Calculated properties

With rev-vdW-DF2, we obtain for the band of the Si-O stretch of O bonded to Hf and Si (one mode per cell) at the reacting site before the step O-H* + O-Hf(OH)3* → (O)2Hf(OH)2* + H2O (earlier: HfCl4 binds at O-H and loses Cl as HCl, then H2O replaces the grafted group's Cl with OH, releasing HCl (three times)) on a-SiO<sub>2</sub> with 4.1 surface OH sites per nm² (computational cell 1.5 nm² in area) (remark: such values missed their lab check in r2SCAN+rVV10; one small patch, and a learned potential made the glass) a harmonic normal-mode frequency of 1073 cm⁻¹.